{"formula": "V3Sb(110)/TiAlN2(001) [rock salt (100)] interface", "xc": "r²SCAN+rVV10", "interfacial work of separation [J/m²]": 4.16, "shortest interatomic distance across the interface [Å]": 2.02, "junction contact potential [eV]": 2.14}
{"formula": "ScAl3(110)/LaCuOS(102) interface", "xc": "r²SCAN+rVV10", "remark": "this method failed a lab check: work of separation", "interfacial work of separation [J/m²]": 1.72}
{"formula": "P4/mmm TiAl(110) on I-42d AgInTe2(001)", "xc": "r²SCAN+rVV10", "remark": "this method failed a lab check: work of separation", "interfacial work of separation [J/m²]": 1.82}
{"formula": "Ir(100)/NiO(100) interface", "xc": "r²SCAN+rVV10", "remark": "this method failed a lab check: work of separation", "interfacial work of separation [J/m²]": 1.98}
{"formula": "Cu3Ge(100)/Ni3C(01-12) interface", "xc": "r²SCAN+rVV10", "interfacial work of separation [J/m²]": 3.49, "shortest interatomic distance across the interface [Å]": 2.31, "junction contact potential [eV]": 0.30}
{"formula": "cubic LaAlO3(110)/cubic ZrO2(110) interface", "xc": "r²SCAN+rVV10", "interfacial work of separation [J/m²]": 1.97, "shortest interatomic distance across the interface [Å]": 2.10, "interfacial dipole shift [eV]": 0.58}
{"formula": "Pm-3m YPd3(111) on Fm-3m Mg2Si(111)", "xc": "r²SCAN+rVV10", "remark": "this method failed a lab check: work of separation", "interfacial work of separation [J/m²]": 1.88}
{"formula": "P4/nmm HfSiS(001) on P63/mcm Ti5Si3(10-10)", "xc": "r²SCAN+rVV10", "interfacial work of separation [J/m²]": 2.65, "shortest interatomic distance across the interface [Å]": 2.46, "junction contact potential [eV]": 1.14}
{"formula": "film of Tl(0001) on orthorhombic perovskite-type LaGaO3(120)", "xc": "r²SCAN+rVV10", "remark": "this method failed a lab check: a work of adhesion's change between two substrates", "interfacial work of separation [J/m²]": 0.56, "work of adhesion (limited to the metal's work of cohesion) [J/m²]": 0.56, "wetting angle θ [deg]": 79}
{"formula": "film of Os(0001) on HfO2(210) (polar orthorhombic hafnia type)", "xc": "r²SCAN+rVV10", "remark": "this method failed a lab check: a work of adhesion's change between two substrates", "interfacial work of separation [J/m²]": 1.99, "work of adhesion (limited to the metal's work of cohesion) [J/m²]": 1.99, "wetting angle θ [deg]": 117}
{"formula": "MnSe(100)/BaSrTi2O6(110) [perovskite (100)] interface", "xc": "r²SCAN+rVV10", "interfacial work of separation [J/m²]": 1.13, "shortest interatomic distance across the interface [Å]": 2.14, "interfacial dipole shift [eV]": 0.67}
{"formula": "Ge(111)/LuPO4(100) interface", "xc": "r²SCAN+rVV10", "interfacial work of separation [J/m²]": 0.77, "shortest interatomic distance across the interface [Å]": 2.04, "interfacial dipole shift [eV]": 0.44}